Calculated properties

Crystal, Symmetry, Case, Functional, Result
(001) HfTiCu surface, No. 129, film thickness 10.6 Å, r²SCAN, density of states within about 0.2 eV of the Fermi level 1.260 states/eV per atom
InGa3AlP4Sb, Pm, -, MACE-MPA-0+D3(BJ) (machine-learned potential), bulk modulus 77 GPa